DFT results

| crystal | space group | case | method | remark | result |
|---|---|---|---|---|---|
| WTa3S7Te | Pm | - | MS-B86bl | doubtful: it includes the strain energy of another functional's geometry | enthalpy of formation -0.8 eV atom⁻¹ |
| Ag5Pt3 | #65 | - | EAM (force field) | - | volume per atom 16 Å^3/atom |
| MnRu3 | #59 | - | r²SCAN | - | lattice parameter a 4.183 angstrom; unit-cell parameter b 5.320 angstrom; lattice constant c 4.616 angstrom; ρ_calc 11.58 g/cm3; average nearest-neighbor distance 2.574 angstrom; distance from manganese to the closest atom in its first coordination shell 2.560 angstrom |
| Ni4ScZn | #216 | - | PBEsol | - | Poisson's ratio ν_H in the Hill approximation 0.304; aggregate compressional wave velocity V_P 5.957 km s⁻¹; v_t (polycrystal) 3.162 km s⁻¹; Θ_D (elastic) 455.6 K |
| Al3Co4Ni2 | #164 | lattice parameters set to Ti2Co4Al3 values | vdW-DF-cx+SOC | - | net magnetization 0.6 μ_B/atom |
| MgZrRuRh | P4/nmm | - | AM05 | doubtful: it includes the strain energy of another functional's geometry | energy relative to the F-43m ordering 3.852 meV/atom |
| BrI2Pt | #15 | - | HSE06 | - | lattice parameter a 7.348 angstrom; unit-cell parameter b 12.10 angstrom; lattice constant c 13.30 angstrom; ρ_calc 6.101 g/cm3; average nearest-neighbor distance 2.538 angstrom; lattice parameter β (conventional cell) 103.2 degrees |
| BaCaIn2Rh4 | #10 | - | PBEsol | - | electronic DOS in a window of about ±0.2 eV centered on the Fermi energy 0.743 states/eV per atom |
| CrMn7 | #139 | - | MACE-MPA-0 (machine-learned potential) | without LO-TO splitting | highest Γ-point phonon frequency 230 cm^-1 |
| Fe2PdNi5 | Pbam | +0.5% biaxial strain in the (001) plane | EAM (force field) | - | volume per atom 12 Å^3/atom |
| C6Hf3Si2W | #156 | - | r²SCAN | - | volume per atom 13 Å^3/atom |
| PtSc3Zn2 | #164 | - | MS-B86bl | - | volume per atom 18 Å^3/atom |
| BiGe2ScSe5 | #160 | - | HSE03 | - | calculated energy band gap 0.3 eV |
| Ni3Ti2 | #63 | +3% [100] uniaxial strain | r²SCAN | - | volume per atom 13 Å^3/atom |
| Ca7O2Sb3 | #139 | - | HISS | without LO-TO splitting | highest Γ-point phonon frequency 344 cm^-1 |
| Ag4Pt5Rh | #123 | - | LDA | - | electronic DOS in a window of about ±0.2 eV centered on the Fermi energy 0.955 states/eV per atom |
| Ag2GeMgSe4 | #121 | - | N12 | - | volume per atom 26 Å^3/atom |
| AlInO4Zn | #160 | - | PBEsol | - | ρ_calc 5.725 g/cm3; average nearest-neighbor distance 1.948 angstrom; lattice parameter a 3.259 angstrom; lattice constant c 25.66 angstrom; avg. NN distance at the Al site (5 neighbors) 1.882 angstrom |
| CHf4N3 | #65 | - | MS0 | - | volume per atom 12 Å^3/atom |
| Ta2NbW2Si4 | C2/m | - | PBEsol | - | calculated energy band gap 0.0 eV |
| Ga3Al5PAs7 | Pm | -1.6% uniaxial strain along [001] | r²SCAN | - | calculated direct band gap 1.411 eV |
| CsRbOsO4 | C2 | - | PBEsol | - | volume per atom 26 Å^3/atom |
| BeMg2SeTe2 | #44 | (010) plane strained biaxially by +1.2% | r²SCAN | - | median energy of optical transitions 5.775 eV; strain-induced change in total energy 1.984 meV/atom; half-trace of the in-plane stress tensor (compression negative) 0.975 GPa |
| BaCuSi | #194 | - | PBEsol | - | ρ_calc 5.246 g/cm3; average nearest-neighbor distance 2.730 angstrom; lattice parameter a 4.128 angstrom; lattice constant c 9.820 angstrom; avg. NN distance at the Cu site (3 neighbors) 2.384 angstrom |